First-principles data

At the PET-OMat-S (machine-learned potential) level, CoNi5 [C2/m] (-1% biaxial strain in the (001) plane) shows a mean atomic volume of 10.6 Å3/atom.
At the SG4 level, Cu3AuS2 [R32] shows a mean atomic volume of 18.2 Å3/atom.
At the vdW-DF2 level, CrPt5 [P4/mmm] (+1% biaxial strain in the (001) plane) (remark: doubtful) shows a mean atomic volume of 16.7 Å3/atom.
According to AM05, Cu2HgGeS3Se [Cm] has a mean atomic volume of 20.7 Å3/atom.